Simulation summary

A surface W atom (bonded to H and 10 W, and to C of the adsorbate; level with the adsorbate-free surface's top heavy atom) beside intact adsorbed (benzene)(1,3-cyclohexadiene)ruthenium on bare W(110) (coverage 0.88 per nm²) was studied in r2SCAN ΔSCF on r2SCAN+rVV10 geometries (remark: its lab check passed, but had no case like this; partly dissociated, with a bond stretched by over 18%), where its W 4f7/2 binding energy (referenced to the Fermi level, calibrated to one measured line) equals 31.11 eV, its W 4f7/2 BE shift from the substrate signal equals -0.28 eV, its W 4f7/2 initial-state shift vs. the substrate line equals -0.18 eV and its final-state (screening) contribution to the W 4f7/2 binding energy shift from the substrate line equals -0.10 eV.